Simulation summary

Compound, Case, Functional, Remark, Result
"SiO2 (amorphous, dried, strained and exposed Si, free OH: 1.4/nm²)", "C atom (bonded to H, 2 C and Ru; one of 5 alike) of intact adsorbed (2,4-dimethylpentadienyl)(ethylcyclopentadienyl)ruthenium, surface coverage 0.69 nm⁻²", r2SCAN on r2SCAN+rVV10 geometries, "one small patch, and a learned potential made the glass; the surface is metastable, as it has a lower form", "Bader charge on C in the ground state -0.13 e; Q_Bader of C (final state, incl. core-hole charge) -1.23 e; gain in QTAIM electron population of the adsorbate due to the core hole (exaggerates the charge transfer) 0.09; highest minus lowest initial-state C 1s core-level shift (CLS) among like atoms 0.31 eV"
pristine α-Al2O3(0001), "C atom (bonded to 3 H and Al, and to Al of the surface; one of 3 alike) of intact adsorbed AlMe3, surface coverage 0.73 nm⁻²", r2SCAN on r2SCAN+rVV10 geometries, "at best metastable, as a reacted form is lower", "Bader charge on C in the ground state -0.84 e; Q_Bader of C (final state, incl. core-hole charge) -1.41 e; gain in QTAIM electron population of the adsorbate due to the core hole (exaggerates the charge transfer) 0.16"
clean Si(100)-p(2×2) with buckled dimers, "C atom (bonded to 3 H and C; one of 2 alike) of intact adsorbed acetone, surface coverage 0.85 nm⁻²", r2SCAN on r2SCAN+rVV10 geometries, -, "Bader charge on C in the ground state -0.06 e; Q_Bader of C (final state, incl. core-hole charge) -1.11 e; gain in QTAIM electron population of the adsorbate due to the core hole (exaggerates the charge transfer) 0.26"
bare Ru(0001), "C atom (in C8H20N2Si; bonded to 3 H and C; one of 4 alike) of reacted SiH2(NEt2)2 (split into C8H20N2Si (on Ru) and 2 × H (on Ru)), coverage 0.63 per nm²", r2SCAN on r2SCAN+rVV10 geometries, "other products may be lower; a charge-transfer final state, so the main line may lie higher", "Q_Bader of C (final state, incl. core-hole charge) -1.09 e; gain in QTAIM electron population of the adsorbate due to the core hole (exaggerates the charge transfer) 0.45"
clean monoclinic HfO2(001) surface, "C atom (bonded to 3 H and O) of intact adsorbed MeOH, surface coverage 0.95 nm⁻²", r2SCAN on r2SCAN+rVV10 geometries, "the surface is metastable, as it has a lower form; at best metastable, as a reacted form is lower", "Bader charge on C in the ground state 0.44 e; Q_Bader of C (final state, incl. core-hole charge) -0.61 e; gain in QTAIM electron population of the adsorbate due to the core hole (exaggerates the charge transfer) 0.17"
4H-silicon carbide, "substitutional oxygen impurity at the carbon site (O_C), 4H polytype, charge +2, on the C site with 4 Si at 1.88 to 1.90 Å, atom: C with 4 Si at 1.84 to 1.93 Å, 3.1 Å from the defect", r2SCAN, -, ground-state Bader charge of C -2.73 e; Bader charge difference Δq of C (defective minus pristine crystal) 0.00 e
bare Mo(110), "C atom (bonded to H and 2 C, and to Mo of the surface; one of 2 alike) of intact adsorbed Pt(MeCp)Me3, coverage 0.89 per nm²", r2SCAN on r2SCAN+rVV10 geometries, "partly dissociated, with a bond stretched by over 18%", "Bader charge on C in the ground state -0.20 e; Q_Bader of C (final state, incl. core-hole charge) -1.28 e; gain in QTAIM electron population of the adsorbate due to the core hole (exaggerates the charge transfer) 0.78; highest minus lowest initial-state C 1s core-level shift (CLS) among like atoms 0.24 eV"
amorphous InGaZnO4 with 6.9 OH per nm², "C atom (bonded to 3 H and Al; C-Al 1.97 Å) of intact adsorbed AlMe2Cl, coverage 0.86 per nm²", r2SCAN on r2SCAN+rVV10 geometries, "one small patch, and a learned potential made the glass; the surface is metastable, as it has a lower form; a bond of the surface opens", "Bader charge on C in the ground state -0.75 e; Q_Bader of C (final state, incl. core-hole charge) -1.35 e; gain in QTAIM electron population of the adsorbate due to the core hole (exaggerates the charge transfer) 0.10"